DFT results

3C-SiC (F-43m), W substituting for C (W_{C}), off-centre W configuration, q = +2, n_def = 1 × 10^20 cm^-3, phonon–electron scattering omitted / PBEsol (partly with r²SCAN force constants) + T-matrix and Boltzmann transport (remark: the same calculation in r2SCAN missed its lab check on dopants that give free carriers; from a small supercell, whose images affect the defect strongly) / average mass-only phonon-defect scattering rate at 2 THz: 4.8 ns⁻¹ / average mass-only phonon-defect scattering rate at 3 THz: 72 ns⁻¹ / average mass-only phonon-defect scattering rate at 4 THz: 790 ns⁻¹ / average mass-only phonon-defect scattering rate at 6 THz: 110 ns⁻¹ / average mass-only phonon-defect scattering rate at 8 THz: 66 ns⁻¹ / average mass-only phonon-defect scattering rate at 12 THz: 94 ns⁻¹